According to r²SCAN+rVV10, iron substituting for tungsten (FeW) in hexagonal ordered W0.5Mo0.5Se2 (space group P-6m2) (1 of 4 replaced) has a calculated HOMO-LUMO energy gap ΔE_HL of 0.000 eV.
At the HSE06 hybrid DFT level, indium substituting for cadmium (InCd) (site 3 of 3) in monoclinic Cd3HgZn4S8 (space group Pm) (1 of 6 replaced) shows a calculated HOMO-LUMO energy gap ΔE_HL of 0.000 eV.
According to DFT (PBEsol), a neutral Al-on-As antisite (site 2 of 3) in InAl5N3As3 (space group Cm) (36-atom cell) has a calculated HOMO-LUMO energy gap ΔE_HL of 0.000 eV.
According to HSE06 hybrid DFT, Ge3Sb2Se2Te4 (space group Cm) has a calculated HOMO-LUMO energy gap ΔE_HL of 0.198 eV and a calculated widest gap in the density of states around E_F of 0.209 eV.
According to r2SCAN meta-GGA, a neutral missing arsenic atom (VAs) (site 2 of 2) in triclinic ordered GaAs0.5Sb0.5 (space group P1) (32-site supercell) has a calculated HOMO-LUMO energy gap ΔE_HL of 0.000 eV.
At the HSE06 hybrid DFT level, a neutral Ga vacancy (site 4 of 6) in InGa6Sb7 (space group Cm) (42-atom cell) (remark: doubtful: a hybrid seldom loses a moment, so this one has probably kept a false state from its start) shows a calculated HOMO-LUMO energy gap ΔE_HL of 0.000 eV, a net spin magnetic moment per cell of 0.004 μB and a maximum site-projected spin moment of 0.003 μB.
At the RS-DDH level, a neutral missing arsenic atom (VAs) (site 1 of 3) in tetragonal Al6PAs5 (space group P-4m2) (48-site supercell) shows a calculated HOMO-LUMO energy gap ΔE_HL of 0.000 eV and a maximum site-projected spin moment of 0.057 μB.
At the HSE06 hybrid DFT level, strontium substituting for potassium (SrK) in trigonal KNaCd2Sb2 (space group P-3m1) (1 of 4 replaced) shows a calculated HOMO-LUMO energy gap ΔE_HL of 0.000 eV.
At the DD-PBE0 level, a neutral missing sodium atom (VNa) in tetragonal CsKNa2Te2 (space group P4mm) (24-site supercell) shows a calculated HOMO-LUMO energy gap ΔE_HL of 0.000 eV and a maximum site-projected spin moment of 0.214 μB.
At the HISS level, carbon substituting for nitrogen (CN) (site 6 of 8) in monoclinic ZnN6 (space group C2) (doped with 8.33% carbon) shows a calculated HOMO-LUMO energy gap ΔE_HL of 3.369 eV, a net spin magnetic moment per cell of 1 μB and a maximum site-projected spin moment of 0.377 μB.
According to DFT (PBEsol), Ga substituting for Hg in Cd3HgTe4 (space group Amm2) (1 in 4) has a calculated HOMO-LUMO energy gap ΔE_HL of 0.000 eV.
At the HISS level, a neutral missing antimony atom (VSb) (site 1 of 2) in trigonal GaAl5As4Sb2 (space group P3m1) (48-site supercell) shows a calculated HOMO-LUMO energy gap ΔE_HL of 0.000 eV.
According to DFT (PBEsol), Sn substituting for In in Ag2In2SeTe3 (space group C2) (1 in 8) has a calculated HOMO-LUMO energy gap ΔE_HL of 0.000 eV.
According to GW (G₀W₀@r²SCAN), a neutral gallium-on-lithium antisite (GaLi) (site 2 of 2) in tetragonal Li2InGaTe4 (space group I-4) (40-site supercell) has a calculated HOMO-LUMO energy gap ΔE_HL of 1.498 eV.
At the HSE06 hybrid DFT level, a neutral missing selenium atom (VSe) (site 2 of 2) in rhombohedral RbCrSe2 (space group R3m) (28-site supercell) shows a calculated HOMO-LUMO energy gap ΔE_HL of 0.000 eV, a net spin magnetic moment per cell of 23 μB and a maximum site-projected spin moment of 3.575 μB.
At the optB88-vdW level, bismuth substituting for antimony (BiSb) (site 4 of 5) in triclinic In7PAsSb5 (space group P1) (1 of 10 replaced) shows a calculated HOMO-LUMO energy gap ΔE_HL of 0.000 eV.
At the DFT-LDA level, tetragonal cadmium diarsenide (CdAs2) (space group I4_122) shows a calculated HOMO-LUMO energy gap ΔE_HL of 0.071 eV.
At the DD-PBE0 level, a neutral hydrogen interstitial (H_i) in tetragonal RaHN (space group I4mm) (24-site supercell) shows a calculated HOMO-LUMO energy gap ΔE_HL of 1.134 eV, a net spin magnetic moment per cell of 1 μB and a maximum site-projected spin moment of 0.227 μB.
According to r2SCAN meta-GGA, a neutral arsenic interstitial (As_i) in monoclinic In4Ga3As4Sb3 (space group Cm) (42-site supercell) has a calculated HOMO-LUMO energy gap ΔE_HL of 0.000 eV.
According to BEEF-vdW, silver substituting for bismuth (AgBi) (6-fold site) in laitakarite (Bi4Se3) (doped with 6.25% silver) has a calculated HOMO-LUMO energy gap ΔE_HL of 0.000 eV.
According to r2SCAN meta-GGA, a neutral H interstitial in BaCuN (space group P-1) (36-atom cell) has a calculated HOMO-LUMO energy gap ΔE_HL of 0.000 eV.
At the r²SCAN+rVV10 level, Pb substituting for Ge (site 2 of 13) in Ge13SiC2 (space group P1) (1 in 26) shows a calculated HOMO-LUMO energy gap ΔE_HL of 0.000 eV.
At the HSE06 hybrid DFT level, iron substituting for silicon (FeSi) in petedunnite (CaZnSi2O6) (1 of 8 replaced) shows a calculated HOMO-LUMO energy gap ΔE_HL of 2.249 eV, a net spin magnetic moment per cell of 4 μB and a maximum site-projected spin moment of 3.150 μB.
According to r2SCAN meta-GGA, Pb substituting for Ga (site 5 of 7) in Ga7As3Sb4 (space group Cm) (1 in 21) has a calculated HOMO-LUMO energy gap ΔE_HL of 0.000 eV.
According to DFT (PBEsol), a neutral missing indium atom (VIn) (site 3 of 6) in monoclinic ordered InAs0.5Sb0.5 (space group Pm) (24-site supercell) has a calculated HOMO-LUMO energy gap ΔE_HL of 0.000 eV.
At the GW (G₀W₀@r²SCAN) level, a neutral missing magnesium atom (VMg) in tetragonal ordered Mg0.5Zn0.5O (space group P-4m2) (32-site supercell) shows a calculated HOMO-LUMO energy gap ΔE_HL of 1.724 eV.
According to rVV10, germanium substituting for gallium (GeGa) (site 5 of 7) in trigonal Ga7AlTe4Se4 (space group P3m1) (1 of 21 replaced) has a calculated HOMO-LUMO energy gap ΔE_HL of 0.000 eV.
According to DFT-LDA, tetragonal potassium tetrafluoroargentate(III) (KAgF4) (space group I4/mcm) has a calculated HOMO-LUMO energy gap ΔE_HL of 1.886 eV.
According to rVV10, Se substituting for S (site 2 of 3) in Ga8Te5S3 (space group P3m1) (1 in 9) has a calculated HOMO-LUMO energy gap ΔE_HL of 0.159 eV.
At the LDA+U level, vanadium substituting for gallium (site 2 of 2) in 3R-gallium selenide (doped with 7.14% vanadium) shows a calculated HOMO-LUMO energy gap ΔE_HL of 0.000 eV.
At the SCAN+rVV10 level, yttrium substituting for bismuth (YBi) (site 3 of 3) in tsumoite (bismuth monotelluride) (1 of 18 replaced) shows a calculated HOMO-LUMO energy gap ΔE_HL of 0.000 eV.
According to HSE06+D3(BJ), Si substituting for Te in tetradymite-type Bi2Te2Se (space group R-3m) (1 in 14) (remark: doubtful: the k-points may have missed a band edge, or a crossing of bands) has a calculated HOMO-LUMO energy gap ΔE_HL of 0.553 eV.